## Ca3Fe2O5Br2 (Fmm2)
r²SCAN results
density: 4.07 g/cm³
energy above competing phases: 10 meV/atom
cohesive energy: 5.09 eV/atom

## FeOBr (P21/c)
r2SCAN+rVV10 results
calculated least direct gap: 1.31 eV

## Cl4NiPd (P2_1/m, monoclinic)
r2SCAN+U+rVV10 results
volume: 21 Å³ per atom

## Al5Cs2F19Rb2 (P4/mmm, tetragonal), compare: mixture
LDA against the same mixture results
energy in LDA above the mixture of its competing phases: 41 meV per atom

## BCdRh3 (Pm-3m, cubic)
r²SCAN results
volume: 14 Å³ per atom

## F4LaRb (I4_1/amd, tetragonal)
r²SCAN results
calculated band gap: 7.1 eV

## AsF3Sr3 (Pm-3m, cubic)
HSE results
calculated least direct gap: 2.52 eV

## Be2Mg2N4Ti (R-3m, rhombohedral)
HSE results
calculated band gap: 1.7 eV